{"formula": "BrCl6Cs", "sg": "C2/m", "xc": "DFT-r2SCAN", "remark": "doubtful", "electron effective mass [m0]": 0.66}
{"formula": "Cd2HgPbSe4", "sg": "Aem2", "xc": "DFT-r2SCAN", "electron effective mass [m0]": 0.52}